A surface Hf atom (bonded to 4 O and 2 F, and to Cl of the adsorbate; 0.9 Å below the adsorbate-free surface's top heavy atom) beside reacted SiMe3Cl (split into C3H9Si (on O) and Cl (on Hf)) on fluorinated (001) surface of monoclinic HfO$_{2}$ with a bridging F coverage of 7.6 nm⁻² (coverage 0.95 per nm²) was studied in PBEsol ΔSCF on r²SCAN+rVV10 geometries (remark: its lab check passed, but had no case like this; one of several forms of this termination; the surface is metastable, as it has a lower form; other products may be lower; less sure for a transition metal in a compound), where its core-level Hf 4f7/2 binding-energy shift (relative to the substrate's own line) equals 0.45 eV.